{"compound": "InGaZnO4 in the amorphous state", "system": "In atom (bonded to 5 O; 3.59 Å from the defect) at interstitial H (charge -1; as H on metal; nearest metals Zn at 1.7 Å, Zn at 1.7 Å, Zn at 2.6 Å, Zn at 2.8 Å and Zn at 3.3 Å)", "method": "DFT-r2SCAN", "remark": "not checked against measurements; a learned potential made the glass; usually not the lowest form at this charge; includes a lasting rearrangement of the glass; without the cell's charged background, about 0.2 eV higher per unit of positive charge; with the core hole its sign may differ", "In 1s binding energy shift in the initial-state approximation, relative to the In mean in the pristine film [eV]": -0.01, "initial-state indium 1s core-electron binding energy minus that of the same atom without the defect [eV]": -0.04}